DFT results

r2SCAN+U predicts that Ca2CoF7 (Pnma) has a mean atoms-in-molecules (AIM) charge on Ca of 1.71 e, a mean atoms-in-molecules (AIM) charge on Co of 2.01 e and a mean atoms-in-molecules (AIM) charge on F of -0.78 e.
r2SCAN+rVV10 predicts that Sr3GeO (Pnma) has a mean atoms-in-molecules (AIM) charge on Sr of 1.34 e, a mean atoms-in-molecules (AIM) charge on Ge of -2.46 e and a mean atoms-in-molecules (AIM) charge on O of -1.55 e.
r2SCAN+rVV10 gives Ba6AuAs2P (P21/c) a mean atoms-in-molecules (AIM) charge on Ba of 1.22 e, a mean atoms-in-molecules (AIM) charge on Au of -1.64 e, a mean atoms-in-molecules (AIM) charge on As of -1.90 e and a mean atoms-in-molecules (AIM) charge on P of -1.90 e.
DFT-r2SCAN predicts that HfTi3In4 (Pmma) has a mean atoms-in-molecules (AIM) charge on Hf of 0.76 e, a mean atoms-in-molecules (AIM) charge on Ti of 0.85 e and a mean atoms-in-molecules (AIM) charge on In of -0.83 e.
r2SCAN+U gives radium cerium uranium oxide (Ra2CeUO6) (Fm-3m) a mean atoms-in-molecules (AIM) charge on Ra of 1.62 e, a mean atoms-in-molecules (AIM) charge on Ce of 2.08 e, a mean atoms-in-molecules (AIM) charge on U of 2.76 e and a mean atoms-in-molecules (AIM) charge on O of -1.35 e.
DFT-r2SCAN gives FeRhIr2 (I4/mmm) a mean atoms-in-molecules (AIM) charge on Fe of 0.83 e, a mean atoms-in-molecules (AIM) charge on Rh of -0.05 e and a mean atoms-in-molecules (AIM) charge on Ir of -0.39 e.
r2SCAN+rVV10 predicts that intermetallic Sr2PdPt3Bi4 (P-4m2) has a mean atoms-in-molecules (AIM) charge on Sr of 1.45 e, a mean atoms-in-molecules (AIM) charge on Pd of -0.57 e, a mean atoms-in-molecules (AIM) charge on Pt of -1.09 e and a mean atoms-in-molecules (AIM) charge on Bi of 0.24 e.
DFT-r2SCAN gives RbPbNbO4 (P21/m) a mean atoms-in-molecules (AIM) charge on Rb of 0.88 e, a mean atoms-in-molecules (AIM) charge on Pb of 1.31 e, a mean atoms-in-molecules (AIM) charge on Nb of 2.64 e and a mean atoms-in-molecules (AIM) charge on O of -1.21 e.
r2SCAN+rVV10 gives barium manganese antimonide (Ba4MnSb4) (P4_2/nmc) a mean atoms-in-molecules (AIM) charge on Ba of 1.31 e, a mean atoms-in-molecules (AIM) charge on Mn of 0.52 e and a mean atoms-in-molecules (AIM) charge on Sb of -1.44 e.
r2SCAN+rVV10 gives C14H28CuN2O12S2 (P-1) a mean atoms-in-molecules (AIM) charge on N of -1.17 e, a mean atoms-in-molecules (AIM) charge on H of 0.33 e, a mean atoms-in-molecules (AIM) charge on Cu of 1.33 e, a mean atoms-in-molecules (AIM) charge on C of 0.01 e, a mean atoms-in-molecules (AIM) charge on O of -1.36 e and a mean atoms-in-molecules (AIM) charge on S of 4.06 e.
DFT-r2SCAN predicts that NbMoRhIr (Pmmm) has a mean atoms-in-molecules (AIM) charge on Nb of 1.28 e, a mean atoms-in-molecules (AIM) charge on Mo of 0.60 e, a mean atoms-in-molecules (AIM) charge on Rh of -0.72 e and a mean atoms-in-molecules (AIM) charge on Ir of -1.16 e.
DFT-r2SCAN gives intermetallic CaRh2Zn9 (I4_1/amd) a mean atoms-in-molecules (AIM) charge on Ca of 1.42 e, a mean atoms-in-molecules (AIM) charge on Rh of -0.91 e and a mean atoms-in-molecules (AIM) charge on Zn of 0.04 e.
DFT-r2SCAN predicts that hafnium zirconium gold nitride (HfZrAuN) (Cmcm) has a mean atoms-in-molecules (AIM) charge on Hf of 1.60 e, a mean atoms-in-molecules (AIM) charge on Zr of 1.72 e, a mean atoms-in-molecules (AIM) charge on Au of -1.31 e and a mean atoms-in-molecules (AIM) charge on N of -2.01 e.
DFT-r2SCAN gives Y3Mg3PdCuAu (P-6) a mean atoms-in-molecules (AIM) charge on Y of 1.58 e, a mean atoms-in-molecules (AIM) charge on Mg of 1.29 e, a mean atoms-in-molecules (AIM) charge on Pd of -2.79 e, a mean atoms-in-molecules (AIM) charge on Cu of -3.05 e and a mean atoms-in-molecules (AIM) charge on Au of -2.77 e.
DFT-r2SCAN gives Hf2FeNi9 (P4/mmm) a mean atoms-in-molecules (AIM) charge on Hf of 1.59 e, a mean atoms-in-molecules (AIM) charge on Fe of 0.55 e and a mean atoms-in-molecules (AIM) charge on Ni of -0.42 e.
DFT-r2SCAN gives intermetallic Ba16Rh3Au5 (Cm) a mean atoms-in-molecules (AIM) charge on Ba of 0.85 e, a mean atoms-in-molecules (AIM) charge on Rh of -1.88 e and a mean atoms-in-molecules (AIM) charge on Au of -1.59 e.